DFT results

Compound, Space group, Functional, Mean atomic volume [A^3/atom]
Hf2TiSiO8, I-4m2, r²SCAN, 11.5
Mg4SSe3, Amm2, SevenNet-l3i5 (machine-learned potential), 26.0
SrPbSO6, No. 149, PBEsol+D3(BJ), 13.2
Ba3SrSi2S8, No. 5, r²SCAN, 27.8